Calculated properties

Au2In5Sr [No. 12]
functional: MACE-MPA-0 (machine-learned potential)
GH: 14.41 GPa
aggregate Young's modulus Y (VRH): 39.26 GPa
ν_VRH: 0.362
longitudinal sound velocity vl (polycrystalline): 2.796 km s⁻¹
shear sound speed (polycrystalline): 1.301 km s⁻¹
elastic-constant Debye temperature TD: 147.8 K

BeHgS4Zn2 [No. 160]
functional: MACE-MPA-0 (machine-learned potential)
GH: 27.27 GPa
aggregate Young's modulus Y (VRH): 71.94 GPa
C11: 101.6 GPa
C12: 44.21 GPa
C13: 42.78 GPa
C33: 139.6 GPa

Hf3InZn2 [No. 123]
functional: PET-OMat-S (machine-learned potential)
GH: 42.09 GPa
aggregate Young's modulus Y (VRH): 111.0 GPa
C11: 139.4 GPa
C12: 87.28 GPa
C13: 83.72 GPa
C33: 132.9 GPa

CuHfIn [No. 194]
functional: MACE-MPA-0 (machine-learned potential)
GH: 56.24 GPa
aggregate Young's modulus Y (VRH): 144.2 GPa
C11: 201.7 GPa
C12: 88.27 GPa
C13: 69.66 GPa
C33: 149.4 GPa